Simulation summary

gaseous CHFClI, name: chlorofluoroiodomethane by CCSD(T)//ωB97X-D3(BJ) (remark: not checked against measurements) → electron affinity (adiabatic, anion in loosely held pieces) 1.32 eV
formation of [MoO<sub>2</sub>(C<sub>2</sub>H<sub>3</sub>O<sub>2</sub>)(C<sub>2</sub>H<sub>4</sub>O<sub>2</sub>)(OH)(H<sub>2</sub>O)] and H<sub>2</sub>O from [MoO<sub>2</sub>(C<sub>2</sub>H<sub>3</sub>O<sub>2</sub>)(OH)(H<sub>2</sub>O)<sub>2</sub>] and C<sub>2</sub>H<sub>4</sub>O<sub>2</sub> in aqueous solution, ligand, in any protonation state: acetate by ωB97M-V/SMD//B3LYP-D4 with 12 explicit outer waters (remark: not checked against measurements, and ωB97M-V/SMD's mean absolute error on binding constants is 1.8 log units) → decadic logarithm of K<sub>eq</sub> at 25 °C -1.8, standard reaction Gibbs energy at 25 °C 10.2 kJ/mol
alpha-quartz SiO2 [P3221], Ca migration by the interstitial mechanism, path: the lowest for long-range travel along one line, charge +2 by r2SCAN (remark: not checked against measurements) → lowest principal value of the migration dipole tensor, P<sub>saddle</sub> − ⟨P<sub>ground</sub>⟩ with the ground state averaged over its orientations (positive when it dilates the lattice) -3.0 eV, intermediate principal value of the saddle-point elastic dipole tensor relative to the orientation-averaged ground state (positive = expansive) -0.6 eV, ΔP<sub>max</sub>, largest principal elastic dipole of the transition state after subtracting the orientation-averaged ground-state dipole (positive for dilatation of the crystal) 4.9 eV
gas-phase reaction [InI3]2 → 2 InI3 by a collision-limit estimate on ωB97M(2)//PBE0-D3(BJ) (remark: not checked against measurements) → maximum possible log10 k∞ at 200 °C, k∞ in s⁻¹ 7.6, maximum possible log10 k∞ at 300 °C, k∞ in s⁻¹ 9.6, maximum possible log10 k∞ at 400 °C, k∞ in s⁻¹ 11.0
F-Si(100)(2×1) with one Si-F bond on each dimer atom, one impact of a neutral 35 eV Ar atom, incident along the normal, on a line that passes 1.31 Å from Si 2.5 Å below the top and 0.63 Å from Si 3.9 Å below the top, slab at 0 K, depths below the host's highest atom, negative above it by r²SCAN molecular dynamics (remark: one trajectory, not a mean) → instantaneous depth of the bombarding particle 1 fs into the trajectory -3.99 Å, instantaneous depth of the bombarding particle 6 fs into the trajectory -3.34 Å, instantaneous depth of the bombarding particle 11 fs into the trajectory -2.69 Å, instantaneous depth of the bombarding particle 16.1 fs into the trajectory -2.04 Å, instantaneous depth of the bombarding particle 21.2 fs into the trajectory -1.39 Å, instantaneous depth of the bombarding particle 26.3 fs into the trajectory -0.74 Å
the aqueous equilibrium [Au(H2O)2]⁺ + C3H4N2 ⇌ [Au(C3H4N2)(H2O)]⁺ + H2O, ligand, in any protonation state: pyrazole by ωB97M-V/SMD//B3LYP-D4 with no outer waters (remark: this method missed its lab check; the method's mean absolute error on like measurements is 8.1 log units) → log₁₀ K<sub>bind</sub> (25 °C) 10.7, standard reaction Gibbs energy at 25 °C -61.0 kJ/mol
beta-gallium oxide [C2/m, #12], Sb substituting for Ga, charge +2, on the Ga site with 6 O at 1.94 to 2.07 Å, atom: Ga with 6 O at 1.90 to 2.18 Å, 3.1 Å from the defect by r²SCAN ΔSCF (remark: such values missed their lab check, which had only other elements) → Ga 2p binding energy shift with respect to the corresponding site in the pristine bulk 0.93 eV, Ga 2p BE shift referenced to the mean over Ga sites in the pristine host 0.89 eV, initial-state term of ΔE<sub>B</sub>(Ga 2p) (defective minus perfect crystal, same site) 0.94 eV, final-state contribution to the Ga 2p core-level shift relative to the same site in the perfect crystal -0.01 eV
pristine (0001) facet of Ru, ordered monolayer of the thiol C11H25NS (R-SH → RS* + ½ H2, R = 11-aminoundecyl), coverage 3.97 molecules nm⁻², 1 per surface cell by optB88-vdW on rev-vdW-DF2 geometries (remark: not checked against measurements; noisy by about 0.05 eV) → work function of the bare surface 5.32 eV
N_O defect in amorphous InGaZnO<sub>4</sub>, at the oxygen site bound to gallium at 1.84 and 1.88 Å and to zinc at 2.03 Å before defect formation by HSE06 (remark: a learned potential made the glass; not checked against measurements, and a related check on crystals missed; one site in one model) → trap level E<sub>t</sub> − E<sub>v</sub> (+/-) 1.67 eV
the aqueous conversion of [Bi(C6H5O7)(H2O)4] (distorted capped trigonal prismatic, singlet, ligand bound by 1 alcohol O and 2 carboxyl O, protonated at carboxyl O) to [Bi(C6H5O7)(H2O)3] (octahedral, singlet, ligand bound by 1 alcohol O and 2 carboxyl O, protonated at carboxyl O), balanced by liquid water; ligand, in any protonation state: citrate by r²SCAN-D4/SMD//B3LYP-D4 with no outer waters (remark: not checked against measurements) → ΔG°(25 °C) -3.2 kJ/mol
bixbyite In2O3 [Ia-3], Mg on In's site, C2-symmetric In site, charge -1, no free-carrier scattering, 1e20 defects/cm³ by r²SCAN + T-matrix and Boltzmann transport (remark: this method missed its lab check on dopants that give free carriers; the defect's scattering is probably a little low) → average rate of phonon scattering by defects at 0.5 THz 0.013 ns⁻¹, average rate of phonon scattering by defects at 1 THz 0.19 ns⁻¹, average rate of phonon scattering by defects at 1.5 THz 0.87 ns⁻¹, average rate of phonon scattering by defects at 2 THz 2.7 ns⁻¹, average rate of phonon scattering by defects at 3 THz 14 ns⁻¹, average rate of phonon scattering by defects at 4 THz 44 ns⁻¹
amorphous Si3N4 with 4.3 NH2 and 4.3 NH per nm², reaction N-H* + Hf(NMe2)4 → N-Hf(NMe2)3* + HNMe2 (Hf(NMe2)4 = tetrakis(dimethylamido)hafnium) at a full inhibitor layer of dichlorodimethylsilane (bound by SiMe2Cl2 + H* → SiC2H6Cl* + HCl; 2.6 per nm²), less one molecule per cell,, 1.16 nm² cell by rev-vdW-DF2//r²SCAN+rVV10 (remark: not checked against measurements; its edge-sharing tetrahedra may be unusually reactive; one patch of a glass that a learned potential made; the slab has a lower form) → energy of the transition state with respect to the separated reactants 0.31 eV, energy barrier with respect to the adsorbed state 1.08 eV, ΔE‡ shift of the TS level by the inhibitor (inhibited − uninhibited, best site on each) 0.95 eV, reaction energy before product desorption, relative to the separated reactants -0.74 eV, reaction energy between isolated reactants and isolated products -0.41 eV